Computed values

Task: estimate the PBE0-D3(BJ)/SMD//B3LYP-D4 result for the aqueous cleavage of the B-O bond of B(OH)2-OSi(OH)3 (a cluster model of borosilicate glass) by H3PO4 (3 further explicit waters, etchant at 1 mol/L, associative path) (remark: this method missed its lab check).
Answer: Gibbs energy of the reactant complex relative to the separated reactants (25 °C) 10.7 kJ/mol, Gibbs energy of the first transition state relative to the separated reactants (B-O forms, 25 °C) 33.4 kJ/mol, Gibbs energy of the intermediate relative to the separated reactants (adduct, 25 °C) 22.6 kJ/mol, Gibbs energy of the second transition state relative to the separated reactants (B-O breaks and H transfer, 25 °C) 45.8 kJ/mol and Gibbs energy of the product complex relative to the separated reactants (25 °C) 20.0 kJ/mol

Q: What does LC-ωPBE-D3(BJ)/SMD//B3LYP-D4 give for Si–Ge bond cleavage in Si(GeH3)(OH)2-GeH3 (a cluster model of SiGe) by HF in aqueous solution (microsolvated by 3 extra waters, 1 mol/L etchant, associative route) (remark: this method missed its lab check)?
A: The Gibbs energy of the reactant complex relative to the separated reactants (25 °C) is 22.7 kJ/mol, the Gibbs energy of the first transition state relative to the separated reactants (Si-F forms and 2 H transfers, 25 °C) is 55.5 kJ/mol, the Gibbs energy of the first intermediate relative to the separated reactants (adduct, 25 °C) is 49.7 kJ/mol, the Gibbs energy of the second intermediate relative to the separated reactants (with the bond broken and a new group on the center, 25 °C) is 56.9 kJ/mol and the Gibbs energy of the product complex relative to the separated reactants (25 °C) is -90.2 kJ/mol.

Q: What does ωB97M-V/C-PCM//B3LYP-D4 give for the aqueous cleavage of the Si-Si bond of SiH2-Si on an edge of a ten-atom cage cut from silicon and capped with H, as on a (100) face (a cluster model of silicon) by water (3 further explicit waters, in pure water, direct path with no adduct) (remark: this method missed its lab check)?
A: The Gibbs energy of the reactant complex relative to the separated reactants (25 °C) is 30.2 kJ/mol, the Gibbs energy of the intermediate relative to the separated reactants (with the bond broken and a new group on the center, 25 °C) is 113.7 kJ/mol, the Gibbs energy of the second transition state relative to the separated reactants (2 H transfers, 25 °C) is 116.2 kJ/mol and the Gibbs energy of the product complex relative to the separated reactants (25 °C) is -23.3 kJ/mol.

Q: What does ωB97M-V/SMD//B3LYP-D4 give for the aqueous cleavage of the Ta-O bond of TaO(OH)2-OTaO(OH)2 (a cluster model of Ta2O5) by HF with H3O⁺ (3 further explicit waters, etchant at 1 mol/L, its parts already together, a path on which the metal first binds the new group) (remark: this method missed its lab check; includes the metal's uptake of water; the metal may hold too few waters; forms with a further bridge, which can be much lower, were left out)?
A: The Gibbs energy of the reactant complex relative to the separated reactants (25 °C) is -95.8 kJ/mol, the Gibbs energy of the first transition state relative to the separated reactants (Ta-F forms, 25 °C) is -81.4 kJ/mol, the Gibbs energy of the first intermediate relative to the separated reactants (with the bond whole and a new group other than water on the metal, 25 °C) is -163.7 kJ/mol, the Gibbs energy of the second transition state relative to the separated reactants (2 H transfers, 25 °C) is -114.0 kJ/mol, the Gibbs energy of the second intermediate relative to the separated reactants (with the bond whole and a new group other than water on the metal, 25 °C) is -132.8 kJ/mol and the Gibbs energy of the third transition state relative to the separated reactants (Ta-O breaks, 25 °C) is -92.8 kJ/mol.

Q: What does PBE0-D3(BJ)/SMD//B3LYP-D4 give for the aqueous cleavage of the Si-Si bond of Si(OH)3-SiH3 (a cluster model of silicon) by OH⁻ (4 further explicit waters, etchant at 1 mol/L, associative path) (remark: this method missed its lab check)?
A: The Gibbs energy of the reactant complex relative to the separated reactants (25 °C) is -25.1 kJ/mol, the Gibbs energy of the first transition state relative to the separated reactants (Si-O forms, 25 °C) is 33.9 kJ/mol, the Gibbs energy of the intermediate relative to the separated reactants (adduct, 25 °C) is 16.8 kJ/mol, the Gibbs energy of the second transition state relative to the separated reactants (Si-Si breaks and H transfer, 25 °C) is 24.7 kJ/mol and the Gibbs energy of the product complex relative to the separated reactants (25 °C) is -104.9 kJ/mol.

Q: What does LC-ωPBE-D3(BJ)/SMD//B3LYP-D4 give for the cleavage of the Si–Ge bond by aqueous HF2⁻ in the SiH2(OH)-Ge(SiH3)3 cluster model of SiGe (microsolvated by 3 extra waters, 1 mol/L etchant, associative route) (remark: this method missed its lab check)?
A: The Gibbs energy of the reactant complex relative to the separated reactants (25 °C) is 15.7 kJ/mol, the Gibbs energy of the first intermediate relative to the separated reactants (adduct, 25 °C) is 31.4 kJ/mol, the Gibbs energy of the second intermediate relative to the separated reactants (with the bond broken and a new group on the center, 25 °C) is 25.9 kJ/mol, the Gibbs energy of the third transition state relative to the separated reactants (H transfer, 25 °C) is 34.8 kJ/mol and the Gibbs energy of the product complex relative to the separated reactants (25 °C) is -66.8 kJ/mol.

Task: estimate the ωB97M-V/SMD//B3LYP-D4 result for the aqueous cleavage of the Si-Cl bond of SiH3-Cl by F⁻ (3 further explicit waters, etchant at 1 mol/L, associative path) (remark: this method missed its lab check).
Answer: Gibbs energy of the reactant complex relative to the separated reactants (25 °C) 30.0 kJ/mol, Gibbs energy of the intermediate relative to the separated reactants (adduct, 25 °C) -29.1 kJ/mol and Gibbs energy of the product complex relative to the separated reactants (25 °C) -36.3 kJ/mol

Task: estimate the LC-ωPBE-D3(BJ)/SMD//B3LYP-D4 result for rupture of the Si–O bond of Si(OH)3-OSi(OH)3 (a molecular model of SiO2) by H2PO4⁻-assisted water attack in aqueous medium (microsolvated by 3 extra waters, 1 mol/L etchant, associative route) (remark: this method missed its lab check).
Answer: Gibbs energy of the reactant complex relative to the separated reactants (25 °C) -15.3 kJ/mol, Gibbs energy of the first transition state relative to the separated reactants (Si-O forms and H transfer, 25 °C) 47.4 kJ/mol, Gibbs energy of the intermediate relative to the separated reactants (adduct, 25 °C) 42.2 kJ/mol, Gibbs energy of the second transition state relative to the separated reactants (Si-O breaks and H transfer, 25 °C) 49.3 kJ/mol and Gibbs energy of the product complex relative to the separated reactants (25 °C) 1.7 kJ/mol